DFT results

With vdW-DF, we obtain for K4Li3AgSe4 (I-42m) an energy of mixing from KAgSe and KLiSe in the P4/nmm structure of 1.230 meV/atom.